First-principles data

When a surface Ta atom (bonded to 5 N, and to N of the adsorbate; 0.5 Å below the adsorbate-free surface's top heavy atom; one of 2 alike) beside intact adsorbed Sn(NMe2)4 on clean, distorted cubic TaN(100) surface (at a coverage of 0.65/nm²) is calculated with PBEsol ΔSCF on r2SCAN+rVV10 geometries (remark: its lab check passed, but had no case like this; the thin slab distorts; the surface is metastable, as it has a lower form; the slab is probably too thin, so it may be 0.4 eV off; its calibration, in a metal, may not carry over; at best metastable, as a reacted form is lower), the core-level Ta 4f7/2 binding energy (from the Fermi level, calibrated to one measured line) is 23.71 eV.
We ran r2SCAN ΔSCF on r2SCAN+rVV10 geometries on a Ta atom (in C12H29N3Ta; bonded to 3 N, and to N of the surface) of the adsorbed product of the step N-H* + Ta(NtBu)(NEt2)3 → N-Ta(NtBu)(NEt2)2* + HNEt2 on β-Si3N4 (0001) facet functionalized with NH2 at 6.0/nm² and NH at 6.0/nm² (at a coverage of 0.67/nm²) (remark: its lab check passed, but had no case like this; its calibration, in a metal, may not carry over; the product may have lower forms; less sure for a transition metal in a compound) and found that its core-level Ta 4f7/2 binding energy (from the vacuum level of the adsorbate-free surface, calibrated to one measured line) is 28.27 eV.
We ran RPBE ΔSCF on r2SCAN+rVV10 geometries on a surface Ta atom (bonded to H and 10 Ta, and to B of the adsorbate; level with the adsorbate-free surface's top heavy atom; one of 2 alike) beside reacted B2H6 (split into 2 × BH2 (on Ta) and 2 × H (on Ta)) on bare Ta(110) (coverage 0.81 per nm²) (remark: its lab check passed, but had no case like this; other products may be lower) and found that its core-level Ta 4f7/2 binding energy (from the Fermi level, calibrated to one measured line) is 21.87 eV and its core-level Ta 4f7/2 binding-energy shift (relative to the substrate's own line) is 0.31 eV.
When a surface Ta atom (bonded to 6 O; 3.8 Å below the adsorbate-free surface's top heavy atom) beside intact adsorbed HfCl4 on amorphous Ta2O5 bearing 4.7 OH groups per square nanometer (at a coverage of 0.79/nm²) is calculated with PBEsol ΔSCF on r2SCAN+rVV10 geometries (remark: its lab check passed, but had no case like this; one small patch, and a learned potential made the glass; the surface is metastable, as it has a lower form; its calibration, in a metal, may not carry over; less sure for a transition metal in a compound), the core-level Ta 4f7/2 binding energy (from the vacuum level of the adsorbate-free surface, calibrated to one measured line) is 30.37 eV.